Simulation summary

monoclinic LaY5PSb5 in Cm | TM (remark: doubtful: it includes the strain energy of another functional's geometry) | formation energy referenced to the C2/m phases of La6PSb5 and Y6PSb5: 4.921 meV atom⁻¹